We ran r2SCAN+rVV10 on a neutral vacant selenium site (VSe) in rhombohedral CdIn4As4Se (R3m, rhombohedral) (μ_Se at the Se-rich limit) and found that its defect formation enthalpy ΔH_f is 2.85 eV.